First-principles data

Crystal	Space group	System	Theory	Result	measured
rhombohedral AgMnF4	R-3, rhombohedral	-	DFT (PBE)	D$_{calc}$ 4.25 g cm⁻³; E$_{compound}$ − E$_{competing}$ phases 38 meV/atom; cohesive energy (E$_{coh}$) 3.78 eV/atom	-
monoclinic AgMnTeO$_{6}$	C2	-	DFT (PBE)	D$_{calc}$ 5.77 g cm⁻³; cohesive energy (E$_{coh}$) 4.03 eV/atom; density of states at the Fermi level 0.22 per eV per atom	-
cubic NiAlSi	F-43m	ISPIN = 1	r2SCAN meta-GGA	D$_{calc}$ 4.59 g cm⁻³; cohesive energy (E$_{coh}$) 4.83 eV/atom; density of states at the Fermi level 0.331 per eV per atom	-
orthorhombic PdSeS	Pca2$_{1}$	-	vdW-DF3-opt2	D$_{calc}$ 5.96 g cm⁻³; E$_{compound}$ − E$_{competing}$ phases 36 meV/atom	-
CoF3	I41/a	-	r²SCAN+U	D$_{calc}$ 2.90 g cm⁻³; E$_{compound}$ − E$_{competing}$ phases 27 meV/atom	CoF3 (phase not stated): density 3.88 g/cm³ (hexagonal crystals)
trigonal BaTiWO$_{6}$	P321	-	r2SCAN meta-GGA	D$_{calc}$ 5.77 g cm⁻³; cohesive energy (E$_{coh}$) 6.52 eV/atom	-
pyrite copper disulfide	-	-	r2SCAN meta-GGA	D$_{calc}$ 4.38 g cm⁻³; E$_{compound}$ − E$_{competing}$ phases 5 meV/atom; cohesive energy (E$_{coh}$) 3.45 eV/atom; density of states at the Fermi level 0.48 per eV per atom	density 4.24 g/cm³ (pyrite type)
hexagonal CdPbBi2	P-6m2, hexagonal	-	DFT (PBEsol)	D$_{calc}$ 9.59 g cm⁻³; density of states at the Fermi level 0.53 per eV per atom	-